Simulation summary

At the scalar-relativistic r2SCAN level, an isolated pair of neutral Lu and W atoms (lowest electronic state found, spin-unrestricted) shows a net number of unpaired spins at a separation of 0.9 Å of 1, a net number of unpaired spins at a separation of 1 Å of 1, a net number of unpaired spins at a separation of 1.1 Å of 1, a net number of unpaired spins at a separation of 1.2 Å of 1, a net number of unpaired spins at a separation of 1.3 Å of 1 and a net number of unpaired spins at a separation of 1.4 Å of 1. According to scalar-relativistic r2SCAN, the Ca–Sr pair (neutral atoms, isolated) (lowest electronic state found, spin-unrestricted) has a net number of unpaired spins at a separation of 0.6 Å of 0.00, a net number of unpaired spins at a separation of 0.7 Å of 2, a net number of unpaired spins at a separation of 0.8 Å of 2, a net number of unpaired spins at a separation of 0.9 Å of 4, a net number of unpaired spins at a separation of 1 Å of 4 and a net number of unpaired spins at a separation of 1.1 Å of 4. At the scalar-relativistic MP2 level, the Zr–Au pair (neutral atoms, isolated) (lowest electronic state found, spin-unrestricted) (remark: unlike r2SCAN's) shows a net number of unpaired spins at a separation of 1 Å of 1. According to scalar-relativistic r2SCAN, the Ge–Re pair (neutral atoms, isolated) (lowest electronic state found, spin-unrestricted) has a net number of unpaired spins at a separation of 0.35 Å of 1, a net number of unpaired spins at a separation of 0.4 Å of 1, a net number of unpaired spins at a separation of 0.45 Å of 1, a net number of unpaired spins at a separation of 0.5 Å of 1, a net number of unpaired spins at a separation of 0.6 Å of 1 and a net number of unpaired spins at a separation of 0.7 Å of 1. At the scalar-relativistic Hartree-Fock level, the Fe–Cu pair (neutral atoms, isolated) (lowest electronic state found, spin-unrestricted) (remark: unlike r2SCAN's) shows a net number of unpaired spins at a separation of 0.5 Å of 3 and a net number of unpaired spins at a separation of 1.2 Å of 5. According to scalar-relativistic r2SCAN, an isolated pair of neutral Ne and Sr atoms (lowest electronic state found, spin-unrestricted) has a net number of unpaired spins at a separation of 1.1 Å of 0.00, a net number of unpaired spins at a separation of 1.2 Å of 0.00, a net number of unpaired spins at a separation of 1.3 Å of 0.00, a net number of unpaired spins at a separation of 1.4 Å of 0.00, a net number of unpaired spins at a separation of 1.5 Å of 0.00 and a net number of unpaired spins at a separation of 1.6 Å of 0.00. According to scalar-relativistic r2SCAN, an isolated pair of neutral P and Bi atoms (lowest electronic state found, spin-unrestricted) has a net number of unpaired spins at a separation of 0.8 Å of 0.00, a net number of unpaired spins at a separation of 0.9 Å of 0.00, a net number of unpaired spins at a separation of 1 Å of 0.00, a net number of unpaired spins at a separation of 1.1 Å of 0.00, a net number of unpaired spins at a separation of 1.2 Å of 0.00 and a net number of unpaired spins at a separation of 1.3 Å of 0.00. According to scalar-relativistic r2SCAN, the Nb–Pt pair (neutral atoms, isolated) (lowest electronic state found, spin-unrestricted) has a net number of unpaired spins at a separation of 0.35 Å of 1, a net number of unpaired spins at a separation of 0.4 Å of 1, a net number of unpaired spins at a separation of 0.45 Å of 3, a net number of unpaired spins at a separation of 0.5 Å of 5, a net number of unpaired spins at a separation of 0.6 Å of 5 and a net number of unpaired spins at a separation of 0.7 Å of 3. At the scalar-relativistic LDA level, the Mn–Au pair (neutral atoms, isolated) (lowest electronic state found, spin-unrestricted) (remark: unlike r2SCAN's) shows a net number of unpaired spins at a separation of 0.5 Å of 0.00, a net number of unpaired spins at a separation of 1.3 Å of 2 and a net number of unpaired spins at a separation of 1.6 Å of 4. At the scalar-relativistic r2SCAN level, the I–W pair (neutral atoms, isolated) (lowest electronic state found, spin-unrestricted) shows a net number of unpaired spins at a separation of 1.1 Å of 1, a net number of unpaired spins at a separation of 1.2 Å of 1, a net number of unpaired spins at a separation of 1.3 Å of 1, a net number of unpaired spins at a separation of 1.4 Å of 1, a net number of unpaired spins at a separation of 1.5 Å of 1 and a net number of unpaired spins at a separation of 1.6 Å of 3. At the scalar-relativistic r2SCAN level, the Cd–W pair (neutral atoms, isolated) (lowest electronic state found, spin-unrestricted) shows a net number of unpaired spins at a separation of 0.45 Å of 2, a net number of unpaired spins at a separation of 0.5 Å of 2, a net number of unpaired spins at a separation of 0.6 Å of 4, a net number of unpaired spins at a separation of 0.7 Å of 2, a net number of unpaired spins at a separation of 0.8 Å of 2 and a net number of unpaired spins at a separation of 0.9 Å of 2. According to scalar-relativistic r2SCAN, the Cd–Ir pair (neutral atoms, isolated) (lowest electronic state found, spin-unrestricted) has a net number of unpaired spins at a separation of 0.4 Å of 3, a net number of unpaired spins at a separation of 0.5 Å of 3, a net number of unpaired spins at a separation of 0.6 Å of 1, a net number of unpaired spins at a separation of 0.7 Å of 1, a net number of unpaired spins at a separation of 0.8 Å of 1 and a net number of unpaired spins at a separation of 0.9 Å of 1.